| Formula | Symmetry | Case | Functional | Remark | Result |
|---|---|---|---|---|---|
| trigonal WV₂S₄Se₂ | P3m1 | - | r2SCAN+D3(BJ) | - | cell parameter a 3.217 angstrom; c 19.10 angstrom; mass density 5.548 g/cm3; avg. NN distance rNN 2.416 angstrom |
| plattnerite (plumbic oxide) | - | (110) biaxial strain, ε = +1% | r²SCAN | - | total energy per atom referenced to zero strain 2.945 meV/atom; half-trace of the in-plane stress tensor (compression negative) 3.594 GPa |
| Am4AsP3 | Pm-3m | - | HSE12s | - | highest spin moment of any atom 6.068 μB |
| rhombohedral C₄Cl₃CoO₄Si | R3 | - | r2SCAN+rVV10 | - | calculated lowest direct bandgap 4.158 eV |
| Sc4AsS4 | C2/m | +3% uniaxial strain along [100] | r²SCAN | - | volume 21 Å^3/atom |
| tetragonal CrGaAl₂ | I4/mmm | - | BEEF-vdW | - | magnetic moment 0.0 μ_B/atom |
| monoclinic La₄IrSeS₂ | P2/m | - | PBEsol+SOC | - | density of states N(E) averaged over approximately EF ± 0.2 eV 0.722 states/eV per atom |
| La2RhCuGe4 | Amm2 | - | SevenNet-0 (machine-learned potential) | - | lowest optical-branch frequency at the BZ center (negative for an imaginary mode) 39.89 cm⁻¹ |
| triclinic Mg₄TiSnO₈ | P1̄ | -1.5% biaxial strain in (001), no Poisson relaxation | r²SCAN | - | electron band mass 1.25 m_0 |
| rhombohedral Ca₂ZnWO₆ | R3 | - | MACE-MPA-0 (machine-learned potential) | - | GH 45.00 GPa; Young's modulus (Voigt–Reuss–Hill average) 118.5 GPa; elastic constant C11 224.2 GPa; elastic constant C12 116.0 GPa; elastic constant C13 62.76 GPa; elastic constant C33 116.3 GPa |
| monoclinic LiCrS₂ | C2/m | - | mBJ | - | magnetic moment 0.0 μ_B/atom |
| Hf3TaN | Pm-3m | - | PET-OMat-S (machine-learned potential) | - | heat of formation -0.7 eV per atom |
| triclinic C₄H₅IN₂O | P1̄ | -4.5% biaxial strain in (010), no Poisson relaxation | HSE06+BSE | - | ground-state direct-exciton binding energy 1.527 eV; lowest optically allowed excitonic transition energy 3.975 eV; refractive index at 589 nm including excitonic effects 1.936 |
| monoclinic CaSnCl₄ | C2/m | - | rSCAN | doubtful: it includes the strain energy of another functional's geometry | heat of formation -1.9 eV per atom |
| monoclinic In₄Al₂NP₅ | Pm | - | r²SCAN | - | heat of formation -0.4 eV per atom |
| orthorhombic Nb₄Mo₃Ru | Pmmm | - | PET-OMat-S (machine-learned potential) | - | lowest optical-branch frequency at the BZ center (negative for an imaginary mode) 100.7 cm⁻¹ |